Simulation summary

With r²SCAN, we obtain for a (001)-oriented surface of monoclinic zirconium tetrafluoride in P2_1/c, #14 (film thickness 7.7 Å) an ionisation energy of 10.6 eV.

Calculations on a neutral Pt vacancy (site 2 of 4) in Ti2Pt9In in P4/mmm (24-atom cell, from the pure elements) with PET-OMat-S (machine-learned potential) yield an E_form of 2.0 eV.

Calculations on the (010) surface of Sr3Ga4 in Immm (4.7 Å film) with GGA-PBEsol yield a work function of 2.2 eV.

Calculations on Va_Al× (next to 6 Ni) in trigonal intermetallic HfNiAuAl in P-3m1, #164 (relative to the pure elements, supercell of 32 atoms) with MACE-MPA-0 (machine-learned potential) yield an E_form of 3.3 eV.

Calculations on a (11-20)-oriented surface of rhombohedral intermetallic Ir3Pt in R-3m, #166 (film thickness 4.1 Å) with HSE03 yield a calculated energy gap of 0.0 eV.

With vdW-DF-cx, we obtain for Va_Co× (next to 12 Co) in tetragonal intermetallic Co4Cu in I4/mmm, #139 (25-atom simulation cell) a N(E) within ~0.4 eV of EF of 1.196 states/eV per atom, a spin polarization ratio near the Fermi energy of -65.73 %, a total spin moment per cell of 30.71 μ_B and a largest atomic spin magnetic moment of 1.677 μ_B.

Calculations on a (010)-oriented surface of orthorhombic intermetallic CoCuInBi in Pmc2_1, #26 (film thickness 5.5 Å) with vdW-DF2 yield a N(E) within ~0.2 eV of EF of 0.624 states/eV per atom and a largest atomic spin magnetic moment of 0.678 μ_B.

Calculations on orthorhombic Pb2Si3Ge5 in Imm2, #44 with PET-OMAD-S (machine-learned potential) yield an incompressibility of 58 GPa.

With SCAN+rVV10, we obtain for O_i× in tetragonal intermetallic YAu2Al2 in I4/mmm, #139 (relative to the pure elements, supercell of 25 atoms) (remark: doubtful: it includes the strain energy of another functional's geometry) an E_form of -2.6 eV.

Calculations on a sheet of orthorhombic La2SeSTe4 in Amm2, #38 (1 layer thick) with HSE06+D3(BJ) (remark: doubtful: the differences between the cells may be largely numerical noise or rounding) yield a work function of 5.0 eV.

With LDA, we obtain for Se_Te (next to 3 Hg and 1 Mg) in monoclinic MgHg2STe2 in Cm, #8 (1 of 12 replaced) (remark: doubtful: it includes the strain energy of another functional's geometry) a substitutional energy of -0.2 eV.

With GGA-PBEsol, we obtain for trigonal HgGeSe in P3m1, #156 a lattice parameter a of 3.843 Å and a unit-cell parameter c of 5.441 Å.

With HSE, we obtain for Cu_Pt in tetragonal intermetallic WRhPtNi in I-4m2, #119 (1 of 8 replaced) a N(E) within ~0.4 eV of EF of 0.409 states/eV per atom.

With HSE, we obtain for the (11-20) surface of Cd4ZnS4Te in R3m (8.3 Å film) an ionisation energy of 6.1 eV.

With r²SCAN, we obtain for the (001) surface of SrNiO3 in Pnma (10.7 Å film) a work function of 6.1 eV.

Calculations on a (100)-oriented surface of tetragonal YRu2GeSi in I4mm, #107 (film thickness 4.2 Å) with HSE yield a N(E) within ~0.2 eV of EF of 0.616 states/eV per atom.

With r²SCAN, we obtain for Zr2Pt2SnSi in R3m a calculated energy gap of 1.2 eV.

With rVV10, we obtain for Sc2Se3 in R-3m a formation energy from the elements of -1.6 eV/atom.

With HSE, we obtain for a (11-20)-oriented surface of trigonal Eu2O2S in P-3m1, #164 (film thickness 3.8 Å) a magnetization M of 2.4 μ_B/atom.

Calculations on triclinic barium vanadium tin fluoride (BaVSn2F8) in P-1, #2 with HSE yield a calculated energy gap of 1.9 eV.

Calculations on the (101) surface of Cu2SiSe4 in I-42m (9.5 Å film) with PBEsol+DMFT yield a largest screened d-shell local moment in the paramagnetic phase of 0.023 μ_B, a largest instantaneous d-shell magnetic moment of 0.418 μ_B and an effective mass enhancement of 1.008.

With rev-vdW-DF2, we obtain for the (001) surface of Ba2CuO4 in I4/mmm (6.4 Å film) a N(E) within ~0.2 eV of EF of 0.913 states/eV per atom.

Calculations on a (010)-oriented surface of orthorhombic zirconium titanium nitride (ZrTi3N2) in Amm2, #38 (film thickness 13.9 Å) with LDA yield a N(E) within ~0.2 eV of EF of 0.714 states/eV per atom.

With GGA-PBEsol, we obtain for a (110)-oriented surface of tetragonal intermetallic Ti3Mo2Pt in P4/mmm, #123 (film thickness 8.9 Å) a N(E) within ~0.2 eV of EF of 1.094 states/eV per atom.

Calculations on a neutral Cu vacancy (site 2 of 3) in eta2-AlCu in C2/m (30-atom cell, Al-rich) with GGA-PBEsol yield an E_form of 0.5 eV.

With GGA-PBEsol, we obtain for Re substituting for Sn in LiNbO3-type ZnSnO3 (1 in 8) a total spin moment per cell of 2.926 μ_B and a largest atomic spin magnetic moment of 1.553 μ_B.

With PBEsol+U, we obtain for pseudowollastonite-type strontium metasilicate a calculated max. energy gap near EF of 4.700 eV and a calculated energy gap between occupied and unoccupied states of 4.700 eV.

Calculations on Sc_Zr (8-fold site) in hexagonal zirconium nickel antimonide (Zr5NiSb3) in P6_3/mcm, #193 (1 of 20 replaced) with GGA-PBEsol yield a N(E) within ~0.4 eV of EF of 0.670 states/eV per atom.

With optPBE-vdW, we obtain for a (010)-oriented surface of double perovskite La2NiTiO6 (film thickness 11.1 Å) (remark: doubtful) a largest atomic spin magnetic moment of 1.512 μ_B.

With LDA, we obtain for MnGa2S3Te in P1 a calculated max. energy gap near EF of 0.660 eV and a calculated energy gap between occupied and unoccupied states of 0.660 eV.

With HSE, we obtain for Va_C× (site 2 of 3) in monoclinic titanium vanadium carbide (Ti3V2C5) in C2/m, #12 (30-atom simulation cell) a N(E) within ~0.4 eV of EF of 0.232 states/eV per atom.

With rev-vdW-DF2, we obtain for a neutral Ca vacancy in Ca2MgPt4Al3 in P-4m2 (40-atom cell, from the pure elements) (remark: doubtful: it includes the strain energy of another functional's geometry) an E_form of 3.2 eV.